{"formula": "CdCa₅O₆", "sg": "Cm, monoclinic", "case": "+0.75% axial strain in the [100] direction", "xc": "DFT-PBEsol", "longest distance from Ca to its first shell of neighbours [Å]": 2.407, "mean transverse strain [%]": -0.226}
{"formula": "CaS₃", "sg": "Pmm2, orthorhombic", "case": "under 1 GPa", "xc": "DFT-PBEsol", "remark": "doubtful: the k-mesh, or the interpolation on it, may be too coarse", "longest distance from Ca to its first shell of neighbours [Å]": 2.865}
{"formula": "Ca₂K₃SbO₆", "sg": "Fddd, orthorhombic", "case": "-2.4% axial strain in the [010] direction", "xc": "DFT-PBEsol", "longest distance from Ca to its first shell of neighbours [Å]": 2.463, "mean transverse strain [%]": 0.635}
{"formula": "CaCl2-type CaBr₂", "sg": "Pnnm, orthorhombic", "case": "+0.5% axial strain in the [010] direction", "xc": "DFT-PBEsol", "longest distance from Ca to its first shell of neighbours [Å]": 2.892, "mean transverse strain [%]": -0.211}
{"formula": "SnCa", "sg": "Cmcm, orthorhombic", "case": "+2% axial strain in the [001] direction", "xc": "DFT-PBE", "longest distance from Ca to its first shell of neighbours [Å]": 3.808, "mean transverse strain [%]": -0.494}
{"formula": "MgCaF₄", "sg": "Cmmm, orthorhombic", "case": "+2.4% axial strain in the [100] direction", "xc": "DFT-PBE", "longest distance from Ca to its first shell of neighbours [Å]": 2.285, "mean transverse strain [%]": -0.557}
{"formula": "CoCaSi₂O₆", "sg": "C2/c, monoclinic", "case": "-1% axial strain in the [010] direction", "xc": "DFT-PBEsol", "longest distance from Ca to its first shell of neighbours [Å]": 2.654, "mean transverse strain [%]": 0.264}
{"formula": "CaCO3", "sg": "Pnma", "case": "+2% uniaxial strain along [001]", "xc": "DFT-PBE", "longest distance from Ca to its first shell of neighbours [Å]": 2.400, "mean transverse strain [%]": -0.727}
{"formula": "HfMgCaGe₂", "sg": "Cmmm, orthorhombic", "case": "(001) biaxial strain, ε = +1%", "xc": "DFT-PBEsol", "longest distance from Ca to its first shell of neighbours [Å]": 3.269, "strain normal to the (001) plane [%]": -0.849}
{"formula": "CrB-type CaSi", "xc": "DFT-PBE", "longest distance from Ca to its first shell of neighbours [Å]": 3.902}